| formula | space group | theory | calculated Eg [eV] |
|---|---|---|---|
| Ta2Ba2O7 | C2/m | hybrid DFT (HSE06) | 5.70 |